{"compound": "hydroxylated wurtzite ZnO(0001), with 5.6 bridging OH per nm²", "system": "reaction O-H* + MoF6 → O-MoF5* + HF (with that O pulled off the surface in the product's settled form), 1.08 nm² cell", "method": "r²SCAN+rVV10", "remark": "the polar slab has an unscreened field", "length of the new Mo-O bond in the product [Å]": 1.72}
{"compound": "(3 OH + 1 H2O) per 4 top Ga atoms on GaN(0001)", "system": "reaction O-H* + MoO2Cl2 → O-MoO2Cl* + HCl, 1.05 nm² cell", "method": "r²SCAN+rVV10", "remark": "other bonds change too; the polar slab has an unscreened field; the slab has a lower form", "length of the new Mo-O bond in the product [Å]": 1.84}